Computed values

(111) surface of copper, initially bare, with 9.1 oxygen atoms added per square nanometer, recoil ejection of O from the surface, kick along the outward normal to the O atom, which has 4 O-Cu bonds to the surface and lies 1.45 Å below the highest atom, 0.66 nm² cell at 0 K, one trajectory after a recoil of 7.426 eV
functional: r2SCAN molecular dynamics
peak retarding force on the recoiling oxygen atom: 2.93 eV/Å
oxygen height increase Δh at peak force: 1.07 Å
polar ejection angle θ as the O clears the surface: 33 °
lateral KE of the ejected O as it comes clear: 0.36 eV
kinetic energy of the substrate when O clears the surface: 0.47 eV
largest slab-atom displacement at the moment the ejected O comes clear: 0.40 Å

(111) surface of aluminum, initially bare, with 10.9 oxygen atoms added per square nanometer, recoil ejection of O from the surface, kick along the outward normal to the O atom, which has 3 O-Al bonds to the surface and lies 0.02 Å below the highest atom, 0.83 nm² cell at 0 K, one trajectory after a recoil of 10.81 eV
functional: r2SCAN molecular dynamics
peak retarding force on the recoiling oxygen atom: 5.93 eV/Å
oxygen height increase Δh at peak force: 0.89 Å
polar ejection angle θ as the O clears the surface: 13 °
lateral KE of the ejected O as it comes clear: 0.04 eV
kinetic energy of the substrate when O clears the surface: 0.94 eV
largest slab-atom displacement at the moment the ejected O comes clear: 1.13 Å